First-principles data

HSE06 hybrid DFT run on HfZr3SiC2 (Cmcm) finished: formation energy from the elements = -0.9 eV/atom